Calculated properties

At the harmonic transition-state theory on optB88-vdW//rev-vdW-DF2 level, C2H4_ad → CH2CH_ad + H_ad on the (010) facet of ScSi terminated by both Sc and Si (axis lengths c < a < b) (remark: the same calculation in rev-vdW-DF2 missed its lab check on barriers) shows a log10 of the forward rate coefficient in s⁻¹ at 200 °C of 4.8, a log10 of the forward rate coefficient in s⁻¹ at 300 °C of 6.3, a log10 of the forward rate coefficient in s⁻¹ at 400 °C of 7.3, a log10 of the reverse rate constant in s⁻¹ at 300 °C, per site at unit coverages of 5.7 and a log10 of the reactive sticking coefficient at 300 °C of -1.4.

At the harmonic transition-state theory on RPBE//rev-vdW-DF2 level, the reaction AlH2(N(CH3)3)* → AlH2* + N(CH3)3* on Al-terminated γ-TiAl(110) shows a log10 of the forward rate coefficient in s⁻¹ at 200 °C of 8.6, a log10 of the forward rate coefficient in s⁻¹ at 300 °C of 9.5, a log10 of the forward rate coefficient in s⁻¹ at 400 °C of 10.1 and a log10 of the reverse rate constant in s⁻¹ at 300 °C, per site at unit coverages of 9.5.

At the harmonic transition-state theory on rev-vdW-DF2 level, BF* + H* → HF* + B* on Mo(110) (remark: this method missed its lab check on barriers; only an estimate, as no saddle converged) shows a log10 of the forward rate constant in s⁻¹ at 200 °C, per site at unit coverages of -14.0, a log10 of the forward rate constant in s⁻¹ at 300 °C, per site at unit coverages of -9.2, a log10 of the forward rate constant in s⁻¹ at 400 °C, per site at unit coverages of -5.8 and a log10 of the reverse rate constant in s⁻¹ at 300 °C, per site at unit coverages of 8.1.

At the harmonic transition-state theory on RPBE//rev-vdW-DF2 level, the surface reaction CCHCH2CCCH2CH2CHO(ads) + O(ads) → CCHCH2CCCH2CH2CO(ads) + OH(ads) on Ir(211) shows a log10 of the forward rate constant in s⁻¹ at 200 °C, per site at unit coverages of -2.1, a log10 of the forward rate constant in s⁻¹ at 300 °C, per site at unit coverages of 0.6, a log10 of the forward rate constant in s⁻¹ at 400 °C, per site at unit coverages of 2.5 and a log10 of the reverse rate constant in s⁻¹ at 300 °C, per site at unit coverages of -5.0.

At the harmonic transition-state theory on optB88-vdW//rev-vdW-DF2 level, the reaction CHCHCHCHCCHC* + O* → CHCCHCHCCHC* + OH* on Ru(10-11) (remark: the same calculation in rev-vdW-DF2 missed its lab check on barriers) shows a log10 of the forward rate constant in s⁻¹ at 200 °C, per site at unit coverages of -0.6, a log10 of the forward rate constant in s⁻¹ at 300 °C, per site at unit coverages of 1.8, a log10 of the forward rate constant in s⁻¹ at 400 °C, per site at unit coverages of 3.5 and a log10 of the reverse rate constant in s⁻¹ at 300 °C, per site at unit coverages of 3.4.

According to harmonic transition-state theory on rev-vdW-DF2, the reaction Ta(N(CH3)2)2(NH3)* → Ta(N(CH3)2)2* + NH3* on N-terminated ε-TaN(10-11) (remark: this method missed its lab check on barriers) has a log10 of the forward rate coefficient in s⁻¹ at 200 °C of 6.8, a log10 of the forward rate coefficient in s⁻¹ at 300 °C of 8.1, a log10 of the forward rate coefficient in s⁻¹ at 400 °C of 9.1 and a log10 of the reverse rate constant in s⁻¹ at 300 °C, per site at unit coverages of 2.1.

According to harmonic transition-state theory on RPBE//rev-vdW-DF2, CH2C(O)CHCCHC(a) → CCHCCHCO(a) + CH2(a) on the rhodium (111) surface has a log10 of the forward rate coefficient in s⁻¹ at 200 °C of 3.6, a log10 of the forward rate coefficient in s⁻¹ at 300 °C of 5.4, a log10 of the forward rate coefficient in s⁻¹ at 400 °C of 6.7 and a log10 of the reverse rate constant in s⁻¹ at 300 °C, per site at unit coverages of 6.1.

According to harmonic transition-state theory on rev-vdW-DF2, the reaction CHCHCHCC* → CHCHCH* + C2* on Ni/Si-terminated NiSi(111) (remark: this method missed its lab check on barriers) has a log10 of the forward rate coefficient in s⁻¹ at 200 °C of -3.0, a log10 of the forward rate coefficient in s⁻¹ at 300 °C of -0.2, a log10 of the forward rate coefficient in s⁻¹ at 400 °C of 1.7 and a log10 of the reverse rate constant in s⁻¹ at 300 °C, per site at unit coverages of -0.3.